compound; case; functional; remark; result
amorphous In-Ga-O with In:Ga = 1:5; "Ga atom (bonded to 4 O; 2.67 Å from the defect) at interstitial H (charge -1; as H on metal; nearest metals Ga at 1.5 Å, Ga at 2.6 Å, Ga at 2.7 Å, In at 2.8 Å and Ga at 3.1 Å)"; r2SCAN meta-GGA; "such values missed their lab check; a learned potential made the glass; usually not the lowest form at this charge; includes a lasting rearrangement of the glass"; "⁷¹Ga quadrupolar coupling constant C_Q 19.7 MHz; asymmetry parameter η of the electric field gradient tensor 0.67"
amorphous Ga-Zn-O with Ga:Zn = 2:1; "Ga atom (bonded to 4 O; to 5 O without the defect; 3.33 Å from the defect) at interstitial H (charge -1; as a hydroxyl; nearest metals Ga at 2.4 Å, Zn at 2.5 Å, Zn at 3.1 Å, Ga at 3.1 Å and Zn at 3.2 Å)"; HSE06 on r²SCAN geometries; "such values missed their lab check; a learned potential made the glass; it may ionize in a larger cell; metals trap two of the electrons; the sign means little, as η is near 1"; ⁷¹Ga quadrupolar coupling constant C_Q 5.4 MHz
amorphous Ga2O3; Ga atom (bonded to 4 O at 1.82 to 1.86 Å), defect-free, quenched sample 5; LAK on r²SCAN geometries; "such values missed their lab check; a learned potential made the glass"; ⁷¹Ga quadrupolar coupling constant C_Q 11.5 MHz